| Crystal | Space group | System | Functional | Result |
|---|---|---|---|---|
| PdPt5Ta4 | No. 123 | uniaxial [100] strain of +4.5% | HISS+SOC | density of states within about 0.2 eV of the Fermi level 0.535 states/eV per atom |
| Fe3Mn2Ni5 | No. 123 | - | AM05 | density of states within about 0.2 eV of the Fermi level 1.113 states/eV per atom; spin polarisation near the Fermi level 25.25 %; largest spin moment on one atom 2.522 μB |
| Ti3Ni2Al | P4/mmm | - | GGA-PBEsol | density of states within about 0.2 eV of the Fermi level 1.114 states/eV per atom; shear modulus (Hill average) 47.31 GPa; Young's modulus (Hill average) 127.9 GPa; elastic constant C11 180.9 GPa; elastic constant C12 115.5 GPa; elastic constant C13 126.9 GPa |
| Co2Si2Zr | No. 139 | [100] axis strained by -3%, remaining dimensions unchanged | TPSS | density of states within about 0.2 eV of the Fermi level 0.445 states/eV per atom |